| crystal | case | theory | remark | NQCC C_Q for ¹⁷O [MHz] |
|---|---|---|---|---|
| glassy InGaZnO4 | O atom (bonded to 2 In, 1 Ga and 1 Zn at 1.91 to 2.41 Å), undefected host, quenched structure no. 3 | LAK on r2SCAN geometries | such values missed their lab check; a learned potential made the glass | -2.11 |